Compound & Space group & Theory & Remark & Energy of mixing from Rh2CuAl3 and Pt2CuAl3 in the P4/mmm structure [meV/atom] \\
\hline
Pt3RhCu2Al6 & I4mm & PET-OMAD-S (machine-learned potential) & doubtful: the cell and its end members may not have kept one structure & 7.099 \\
PtRh3Cu2Al6 & I4mm & r2SCAN & doubtful: the cell and its end members may not have kept one structure & 4.278 \\